15R-SZn, antimony on the sulfur site (SbS) (site 4 of 5), Sb doping level: 20% by LDA (remark: doubtful) -> net magnetic moment of the simulation cell (spin only) 0.305 μB, maximum local spin moment 0.129 μB
In2GaPAs2 in Pm, Sn substituting for As (site 4 of 4), 1 in 8 by HSE03 (remark: doubtful) -> net magnetic moment of the simulation cell (spin only) 0.015 μB, maximum local spin moment 0.006 μB
rhombohedral Hg2S6TeZn5 in R3m, rhombohedral, fluorine on the sulfur site (FS) (site 2 of 6), 1 of 18 replaced by r²SCAN+D3(BJ)-ATM (remark: doubtful) -> net magnetic moment of the simulation cell (spin only) 0.425 μB, maximum local spin moment 0.033 μB
monoclinic iron zirconium bromide FeZrBr6 in C2/m, monoclinic, sulfur on the bromine site (SBr) (site 2 of 2), 1 of 24 replaced by LDA -> net magnetic moment of the simulation cell (spin only) 0.998 μB
tetragonal O8SiSn6 in I-4m2, tetragonal, lithium on the tin site (LiSn), 1 of 12 replaced by r²SCAN+rVV10 (remark: doubtful: the moment doesn't fit the electron count, so bands are partly filled on this k-mesh) -> net magnetic moment of the simulation cell (spin only) 0.555 μB, maximum local spin moment 0.035 μB
FeGa3 in P42/mnm, Na substituting for Fe, 1 in 8 by r²SCAN (remark: doubtful) -> net magnetic moment of the simulation cell (spin only) 1.055 μB, maximum local spin moment 1.294 μB
orthorhombic indium bismuth telluride InBiTe in Pnma, orthorhombic, antimony on the tellurium site (SbTe), 1 of 8 replaced by PBEsol+D3 (remark: doubtful) -> net magnetic moment of the simulation cell (spin only) 0.312 μB, maximum local spin moment 0.084 μB
rhombohedral rubidium potassium bismuth iodide RbK2BiI6 in R3, rhombohedral, lead on the bismuth site (PbBi), 1 of 4 replaced by LDA -> net magnetic moment of the simulation cell (spin only) 0.993 μB, maximum local spin moment 0.131 μB